Calculated properties

Compound & Space group & Case & Theory & Theoretical bandgap after full hydrogen extraction [eV] \\
\hline
BaGaSnH & P3m1 & element: H & r²SCAN & 0.00 \\